Computed values

When the reaction Al* + 3 HCl(g) + 2 NH3(g) → Al vacancy holding 3 H + AlCl3(NH3)2(g) at a top Al atom (originally bonded to 3 O) on clean (0001) facet of α-Al<sub>2</sub>O<sub>3</sub> (1.37 nm² cell) is calculated with RPBE//r2SCAN+rVV10 (remark: not checked against measurements), the ΔE<sub>rxn</sub> per atom removed (overall reaction) is -3.18 eV.
We ran RPBE//r2SCAN+rVV10 on the reaction Hf* + 4 Cl* + CH3SH(g) → Hf vacancy + HfCl3(SCH3)(g) + HCl(g) at a top Hf atom (originally bonded to 4 O and 3 Cl) on chlorinated monoclinic HfO2(-111), with 9.2 Cl per nm² (1.31 nm² cell) (remark: r2SCAN+rVV10 missed its lab check on which materials etch; includes the strain of a crowded layer; may include a rearrangement of the surface) and found that its ΔE<sub>rxn</sub> per atom removed (overall reaction) is -1.69 eV.